According to r2SCAN+rVV10, PrHI2 (R3m) has a volume per atom of 29 A^3/atom.
At the r2SCAN+rVV10 level, Rb3AcBi2Se6 (C2/m) shows a ΔEf of -1.3 eV atom⁻¹.
At the r2SCAN level, hexagonal Sn1 Y2 (P-62m) shows a N(EF) including spin-orbit coupling of 0.35 per eV per atom.
At the r2SCAN+rVV10 shifted to the HSE06 gap level, monoclinic As1 Ca4 Cl1 Te2 (P2/m) shows a theoretical absorption edge offset above Eg of 0.14 eV, a photon energy at which the direct absorption coefficient reaches 10 μm⁻¹ of 2.97 eV, an absorption coefficient at 589 nm from direct transitions of 1.4 per μm and an ideal solar cell efficiency for a 0.5 μm thick absorber with direct absorption only of 22.6 %.
At the r2SCAN level, tetragonal Ag1 Sc2 Y1 (P4mm) shows a 4d-projected electron count per Y site in the occupied bands of 2.2, an occupied Y 4d band centre relative to EF of -1.20 eV, a 3d-projected electron count per Sc site in the occupied bands of 1.8, an occupied Sc 3d band centre relative to EF of -0.98 eV, a 4d-projected electron count per Ag site in the occupied bands of 9.7 and an occupied Ag 4d band centre relative to EF of -5.28 eV.
At the r2SCAN shifted to the HSE06 gap level, CuCd2GaS4 (Cm) shows an index of refraction for b-polarized light (589 nm) of 2.39, a principal refractive index at 589 nm (15° from a) of 2.57 and a refractive index at 589 nm at 12° to the c axis of 2.67.
At the r2SCAN+U level, In3MoO7 (P21) shows a Mo local moment of 0.48 μ_B.
At the r2SCAN level, orthorhombic Au2 Ca5 Pd1 (Pbam) shows a color coordinate L* of 86, a CIELAB a* of -1, a yellowness (b*) of 8 and a C* of 8.
At the r2SCAN level, cubic Ca1 Pd3 S4 (Pm-3n) (remark: metallic, and in good metals electrons carry most of the heat) shows a B/G ratio of 3.09, a compressional wave velocity of 5.27 km/s, a shear sound velocity of 2.51 km/s, a mean sound velocity vm of 2.82 km/s, a Debye temp. of 317 K and a κph,min of 0.82 W/m-K.
At the r2SCAN level, tetragonal La1 Rh4 Sc5 (P4/mmm) shows a ΔEf of -0.8 eV atom⁻¹.
According to r2SCAN, orthorhombic Cr2 Fe1 Ir3 (Cmmm) has a ρ × λ (worst axis) of 18.7 ×10⁻¹⁶ Ω m².
At the r2SCAN level, tetragonal Au4 Pd1 Y5 (P4/mmm) shows a partial DOS of Y 4d states at EF per eV and Y atom of 0.66, a partial DOS of Pd 4d states at EF per eV and Pd atom of 0.19 and a partial DOS of Au 5d states at EF per eV and Au atom of 0.082.